HSE06 on r2SCAN geometries predicts that a Zn atom (bonded to 4 O; 2.34 Å from the defect) at interstitial H (charge -1; as a hydroxyl; nearest metals Zn at 2.3 Å, In at 2.6 Å, In at 2.7 Å, In at 2.8 Å and Ga at 2.9 Å) in low-density a-InGaZnO<sub>4</sub> model with ρ = 4.75 g·cm⁻³ (remark: such values missed their lab check; a learned potential made the glass; metals trap two of the electrons, and in HSE06 such forms are almost never as stable as charge +1; includes a lasting rearrangement of the glass) has a ⁶⁷Zn NQCC (C_Q) of 23.9 MHz.